Within HSE06 on r²SCAN geometries, an H atom (neighbours Ga at 1.65 Å (which has 3 O), Zn at 1.76 Å (3 O); nearest O at 2.56 and 2.62 Å) at an O vacancy holding one H (charge -1; as H on metal; the missing O was bonded to 1 In, 1 Ga and 1 Zn; nearest metals Ga at 1.8 Å, Zn at 2.1 Å, In at 2.3 Å, Zn at 2.9 Å and Zn at 3.2 Å) in low-density amorphous structure of InGaZnO4 at 5.24 grams per cubic centimetre (remark: such values missed their lab check, which had only other elements; a learned potential made the glass; it may ionize in a larger cell; metals trap two of the electrons, and in HSE06 such forms are almost never as stable as charge +1) is found to have a C_Q (e²qQ/h) of ²H of 0.083 MHz and an electric-field-gradient (EFG) asymmetry η of 0.18.